At the PET-OMAD-S (machine-learned potential) level, ordered Na0.5Li0.5ScS2 (space group P3m1, #156) (-4.5% biaxial strain parallel to (0001), zero out-of-plane strain) shows a strain-induced change in total energy of 39.36 meV/atom and a mean in-plane stress (negative in compression) of -8.188 GPa.